First-principles data

Calculations on Hf3Ti2N6 (R-3m) with PBEsol yield a crystallographic density D_x of 9.33 g/cm3, an energy relative to competing phases of 116 meV atom⁻¹ and an electronic DOS g(E_F) of 0.20 per eV per atom.

Calculations on ordered Ge0.5Si0.5 (P21) with r2SCAN yield a net spin moment of 0.00 μB per atom.

With r2SCAN+rVV10, we obtain for Cs6Na3Cl2 (P4/mbm) a crystallographic density D_x of 2.32 g/cm3 and a cohesive energy per atom of 1.74 eV per atom.

Calculations on BaAlSi (P-6m2) with r2SCAN yield a specific surface energy of the easiest face in its most favourable termination of 0.57 J m⁻² and a work function of the most stable termination of the lowest-energy surface of 2.85 eV.